Crystal & Symmetry & System & Method & Remark & Result \\
\hline
triclinic Ta$_{3}$S$_{5}$ & P1 & - & r2SCAN & - & lattice constant a 5.795 Å; lattice constant b 7.132 Å; lattice constant c 7.890 Å \\
tetragonal Zn$_{2}$Ga & I4/mmm & - & r2SCAN & - & lattice constant a 3.601 Å; lattice constant c 7.392 Å \\
CoNiCu3 & R3m & - & r2SCAN & - & lattice constant a 2.485 Å; lattice constant c 31.18 Å; density 9.207 g/cm³; mean distance to the nearest neighbour 2.485 Å; shortest distance between two atoms 2.485 Å \\
zircon-type YVO$_{4}$ & - & Sc-on-vanadium substitution, site fraction 1/6 & r2SCAN & - & lattice constant a 7.154 Å; lattice constant c 6.407 Å; mean distance from the doped site to its 4 nearest neighbours 1.931 Å; change in volume per atom 2.683 % \\
wolframite NiWO$_{4}$ & - & Pb-on-Ni substitution, site fraction 1/4 & HSE06 & not the ground state & lattice constant a 4.786 Å; lattice constant b 5.802 Å; lattice constant c 5.033 Å; mean distance from the doped site to its 6 nearest neighbours 2.393 Å; change in volume per atom 8.831 % \\
Sc4RhNi2 & R-3m & - & r2SCAN & - & lattice constant a 4.450 Å; lattice constant c 21.79 Å \\
ZrTiAg & P4/nmm & - & r2SCAN & - & lattice constant a 3.494 Å; lattice constant c 9.395 Å; density 7.152 g/cm³; mean distance to the nearest neighbour 2.857 Å; shortest distance between two atoms 2.745 Å \\
orthorhombic FrRbMnF$_{5}$ & Pmmm & O-on-F substitution (5-fold site), site fraction 1/20 & HSE06 & - & lattice constant a 4.162 Å; lattice constant b 6.139 Å; lattice constant c 6.738 Å; mean distance from the doped site to its nearest neighbour 1.676 Å; change in volume per atom -0.074 % \\
orthorhombic BaGa$_{4}$O$_{7}$ & Pmn2$_{1}$ & Al-on-Ga substitution (site 1 of 2), site fraction 1/16 & HSE06 & - & lattice constant a 13.25 Å; lattice constant b 5.291 Å; lattice constant c 5.049 Å; mean distance from the doped site to its 4 nearest neighbours 1.758 Å; change in volume per atom -0.494 % \\
hexagonal HfNiP & P$\bar{6}$m2 & Al-on-Ni substitution, site fraction 1/12 & r2SCAN & - & lattice constant a 3.738 Å; lattice constant c 3.584 Å; mean distance from the doped site to its 3 nearest neighbours 2.273 Å; change in volume per atom 0.805 % \\
InGaPSb & P3m1 & Sn substituting for In, 25% Sn & r2SCAN & - & lattice constant a 4.259 Å; lattice constant c 7.046 Å; mean distance from the doped site to its 4 nearest neighbours 2.715 Å; change in volume per atom 0.896 % \\
InAlAs2 & P3m1 & - & HSE06 & - & lattice constant a 4.151 Å; lattice constant c 6.839 Å; density 4.745 g/cm³; mean distance to the nearest neighbour 2.505 Å; shortest distance between two atoms 2.457 Å \\
tetragonal BaRh$_{4}$Si$_{4}$ & I4/m & As-on-Si substitution, site fraction 1/12 & r2SCAN & - & lattice constant a 8.720 Å; lattice constant c 4.160 Å; mean distance from the doped site to its 6 nearest neighbours 2.492 Å; change in volume per atom 0.880 % \\
Mn3Sb2 & R-3m & - & PBEsol & - & lattice constant a 5.307 Å; lattice constant c 19.67 Å; density 8.480 g/cm³; mean distance to the nearest neighbour 2.584 Å; shortest distance between two atoms 2.548 Å \\
monoclinic ordered Zr$_{0.5}$Ti$_{0.5}$Te$_{2}$ & P2/m & Sc-on-Zr substitution, site fraction 1/4 & r2SCAN+rVV10 & - & lattice constant a 6.611 Å; lattice constant b 3.902 Å; lattice constant c 6.760 Å; mean distance from the doped site to its 6 nearest neighbours 2.884 Å; change in volume per atom -0.062 % \\
Ti2SiWC4 & Cm & - & r2SCAN & - & lattice constant a 5.598 Å; lattice constant b 3.233 Å; lattice constant c 10.89 Å; density 5.993 g/cm³; mean distance to the nearest neighbour 1.972 Å; mean distance from Si to its 4 nearest neighbours 1.939 Å \\